Computed values

1. aqueous [Ti(C7H4O3)(OH)2(H2O)2], distorted octahedral, singlet, ligand bound by 1 carboxyl O and 1 phenolic O; ligand, in any protonation state: salicylate: ωB97M-V/SMD//B3LYP-D4 with no outer waters Wiberg bond order from Ti to the ligand's phenolic O 0.67, Ti–O(carboxyl) Wiberg bond index 0.64, lowest Ti–OH WBI 0.99, largest Wiberg index between titanium and any coordinated OH⁻ 1.03, smallest Ti–O(water) Wiberg bond index (WBI) 0.22, max Wiberg BO for Ti–aqua bonds 0.31